At the DFT (PBE) level, a (010)-oriented monoclinic zirconium dioxide surface (7.9 Å film) shows a mean NN distance of 2.028 Å, a height difference between the highest and lowest nuclei in the film of 6.836 Å and a closest atom–atom distance of 1.933 Å.
At the DFT (r2SCAN) level, a (101̄0)-oriented hcp hafnium surface (P6₃/mmc) (13.9 Å film) shows an electronic DOS in a window of about ±0.2 eV centered on the Fermi energy of 1.137 states/eV per atom.